Simulation summary

With DD-PBE0, we obtain for N on O's site in amorphous In-Ga oxide (In:Ga = 2:1) (at an O site originally bonded to Ga at 1.83 Å, In at 2.11 Å, In at 2.19 Å) (remark: a learned potential made the glass; not checked against measurements, and a related check on crystals missed; a single hole may be bound too weakly; one site in one model) a correlation energy U including structural relaxation of 0.59 eV.

With r2SCAN, we obtain for nitrogen substituting for oxygen in amorphous indium gallium oxide with In:Ga = 3:1 (at an O site originally bonded to Ga at 1.95 Å, In at 2.14 Å, In at 2.26 Å, In at 2.45 Å) (remark: a learned potential made the glass; not checked against measurements, and a related check on crystals missed; a single hole may be bound too weakly; one site in one model) a correlation energy U including structural relaxation of -0.02 eV.

Calculations on the nitrogen-on-oxygen substitutional defect in amorphous indium-gallium-zinc oxide (In:Ga:Zn molar ratio of 5:1:3) (at an O site originally bonded to Zn at 1.91 Å, Zn at 1.99 Å, In at 2.25 Å) with DD-PBE0 (remark: a learned potential made the glass; not checked against measurements, and a related check on crystals missed; a single hole may be bound too weakly; one site in one model) yield a correlation energy U including structural relaxation of -0.50 eV.

With HSE06, we obtain for near-interface oxygen vacancy in a-SiO<sub>2</sub>/a-InGaZnO<sub>4</sub>, structural model 2 (4.4 Å into the amorphous SiO2 from interface 2, at a site bonded to 2 Si) (remark: one site in one model; this method missed its lab check) a U_eff (q = +1) of -2.22 eV.

With r2SCAN, we obtain for the nitrogen-on-oxygen substitutional defect in amorphous indium-gallium-zinc oxide (In:Ga:Zn molar ratio of 2:3:1) (at an O site originally bonded to Ga at 1.86 Å, Ga at 2.06 Å, In at 2.20 Å, In at 2.23 Å) (remark: a learned potential made the glass; not checked against measurements, and a related check on crystals missed; a single hole may be bound too weakly; one site in one model) a correlation energy U including structural relaxation of -0.37 eV.

Calculations on the •Ga≡N3 defect near the Al<sub>2</sub>SiO<sub>5</sub>/GaN(0001) interface (0.8 Å into the GaN from interface 1, the Ga face, (0001), of GaN against Al2SiO5) with r2SCAN (remark: one site in one model; the same calculation in HSE06 failed its lab check on Si and SiC) yield a U_eff (q = 0) of 0.67 eV.

With HSE06, we obtain for a near-interface Si dangling bond with three C back-bonds at SiO<sub>2</sub>/4H-SiC(11-20) (0.8 Å into the 4H-SiC from interface 2) (remark: one site in one model; this method failed its lab check) a U_eff (q = 0) of 1.25 eV.

Calculations on nitrogen substituting for oxygen in amorphous gallium zinc oxide with Ga:Zn = 1:1 (at an O site originally bonded to Ga at 1.83 Å, Ga at 1.84 Å, Zn at 1.98 Å) with HSE06 (remark: a learned potential made the glass; not checked against measurements, and a related check on crystals missed; a single hole may be bound too weakly; one site in one model) yield a correlation energy U including structural relaxation of 1.20 eV.

Calculations on H at an interstitial site near the interface between HfO<sub>2</sub>/SiO<sub>2</sub> and strained Si<sub>0.75</sub>Ge<sub>0.25</sub>(001) (in-plane lattice parameter of Si) (0.5 Å into the Si0.75Ge0.25 from interface 4, the lower (001) face of Si0.75Ge0.25 against SiO2, bonded to 1 Si at charge +1, bonded to 1 Si at charge -1) with HISS (remark: one site in one model; the same calculation in HSE06 missed its lab check) yield a U_eff (q = 0) of -0.33 eV.

With HSE06, we obtain for the •Ga≡N3 defect near the SiO<sub>2</sub>/GaN(1-100) interface (0.7 Å into the GaN from interface 2) (remark: one site in one model; this method failed its lab check on Si and SiC) a U_eff (q = 0) of 0.88 eV.

Calculations on a Si dangling bond (backed by three N) near the interface of Si3N4 on the polar faces of GaN (5.1 Å into the amorphous Si3N4 from interface 2, the N face, (000-1), of GaN against Si3N4) with HSE06 (remark: one site in one model; this method missed its lab check) yield a U_eff (q = 0) of 1.32 eV.

Calculations on N_O in a-In<sub>2</sub>O<sub>3</sub> (at an O site originally bonded to In at 2.09 Å, In at 2.14 Å, In at 2.21 Å, In at 2.27 Å) with HSE06 (relaxed in HSE06) (remark: a learned potential made the glass; not checked against measurements, and a related check on crystals missed; one site in one model) yield a correlation energy U including structural relaxation of -0.78 eV.